Calculations on In2AlVO6 (R3) with r2SCAN+U yield a rms displacement along one axis at 0 K (In) of 0.033 Å, a rms displacement along one axis at 0 K (Al) of 0.043 Å, a rms displacement along one axis at 0 K (V) of 0.036 Å and a rms displacement along one axis at 0 K (O) of 0.052 Å. With DFT (r2SCAN), we obtain for CdGe₂O₅ (P1̄, no. 2) a rms displacement along one axis at 0 K (Cd) of 0.039 Å, a rms displacement along one axis at 0 K (Ge) of 0.033 Å and a rms displacement along one axis at 0 K (O) of 0.055 Å. With DFT (r2SCAN), we obtain for K4GeO4 (P-1) a rms displacement along one axis at 0 K (K) of 0.062 Å, a rms displacement along one axis at 0 K (Ge) of 0.040 Å and a rms displacement along one axis at 0 K (O) of 0.068 Å. Calculations on NaLi₂AcBi₂ (P3̄m1, no. 164) with r2SCAN+rVV10 yield a rms displacement along one axis at 0 K (Na) of 0.073 Å, a rms displacement along one axis at 0 K (Li) of 0.096 Å, a rms displacement along one axis at 0 K (Ac) of 0.034 Å and a rms displacement along one axis at 0 K (Bi) of 0.035 Å. Calculations on Co2FeGeO6 (R3) with r2SCAN+U yield a rms displacement along one axis at 0 K (Co) of 0.036 Å, a rms displacement along one axis at 0 K (Fe) of 0.038 Å, a rms displacement along one axis at 0 K (Ge) of 0.032 Å and a rms displacement along one axis at 0 K (O) of 0.050 Å. Calculations on ternesite (Ca₅Si₂O₈(SO₄)) with DFT (r2SCAN) yield a rms displacement along one axis at 0 K (Ca) of 0.048 Å, a rms displacement along one axis at 0 K (Si) of 0.042 Å, a rms displacement along one axis at 0 K (S) of 0.046 Å and a rms displacement along one axis at 0 K (O) of 0.062 Å. With DFT (r2SCAN), we obtain for lautite (CuAsS) (Pnma, no. 62) a rms displacement along one axis at 0 K (Cu) of 0.051 Å, a rms displacement along one axis at 0 K (As) of 0.042 Å and a rms displacement along one axis at 0 K (S) of 0.050 Å. With r2SCAN+rVV10, we obtain for Cs₃Nb₂Br₉ (P6₃/mmc, no. 194) a rms displacement along one axis at 0 K (Cs) of 0.051 Å, a rms displacement along one axis at 0 K (Nb) of 0.040 Å and a rms displacement along one axis at 0 K (Br) of 0.052 Å. Calculations on PdAs2O6 (P-31m) with DFT (r2SCAN) yield a rms displacement along one axis at 0 K (Pd) of 0.033 Å, a rms displacement along one axis at 0 K (As) of 0.032 Å and a rms displacement along one axis at 0 K (O) of 0.050 Å. With r2SCAN+rVV10, we obtain for BaAgP (P6₃/mmc, no. 194) a rms displacement along one axis at 0 K (Ba) of 0.039 Å, a rms displacement along one axis at 0 K (Ag) of 0.043 Å and a rms displacement along one axis at 0 K (P) of 0.055 Å. Calculations on monoclinic Sr₂MnMoO₆ with r2SCAN+U yield a rms displacement along one axis at 0 K (Sr) of 0.043 Å, a rms displacement along one axis at 0 K (Mn) of 0.042 Å, a rms displacement along one axis at 0 K (Mo) of 0.032 Å and a rms displacement along one axis at 0 K (O) of 0.061 Å. Calculations on Ag₂GaSbS₄ (Pmn2₁, no. 31) with DFT (r2SCAN) yield a rms displacement along one axis at 0 K (Ag) of 0.055 Å, a rms displacement along one axis at 0 K (Ga) of 0.045 Å, a rms displacement along one axis at 0 K (Sb) of 0.044 Å and a rms displacement along one axis at 0 K (S) of 0.055 Å.